Computed values

According to r2SCAN ΔSCF on r2SCAN+rVV10 geometries, a surface Hf atom (bonded to 6 O, and to N of the adsorbate; 1.1 Å below the adsorbate-free surface's top heavy atom; one of 2 alike) beside the adsorbed product of the step O-H* + Ta(NMe2)5 → O-Ta(NMe2)4* + HNMe2 on HfO₂(001) (monoclinic, hydroxylated, bridging OH at 7.6 nm⁻²) (coverage 0.95 per nm²) (remark: its lab check passed, but had no case like this; its calibration, in a metal, may not carry over; the product may have lower forms; less sure for a transition metal in a compound) has a core-level Hf 4f7/2 binding energy (from the vacuum level of the adsorbate-free surface, calibrated to one measured line) of 21.17 eV.